Computed values

Within DFT-PBEsol, magnesium zinc oxide (MgZnO₂) (P6̄m2, No. 187) is found to have a cell parameter a of 3.472 Å and a lattice parameter c of 4.281 Å.

Within DFT-PBE, cerium cobalt silicide (CeCo₂Si₂) (I4/mmm, No. 139) (remark: doubtful: it includes the strain energy of another functional's geometry) is found to have an E_f of -0.8 eV atom⁻¹.

A (010) slab of Ni₂GeSi (Pmc2₁, No. 26) (16.9 Å film) was studied in optB86b-vdW (remark: doubtful: it includes the strain energy of another functional's geometry), where its surface energy equals 2.2 J/m2.

The neutral point defect V(Ti) in TiMoSe₂Te₂ (P3m1, No. 156) (24-atom cell, from the pure elements) was studied in PET-OMAD-S (machine-learned potential) (remark: doubtful: it includes the strain energy of another functional's geometry), where its E_f equals 3.2 eV.